Calculated properties

Si: the Si(001) surface with 1 N and 1 H added, and 3 Si removed, structure aa93c9 | PBEsol | total energy change from the initial state -0.59 eV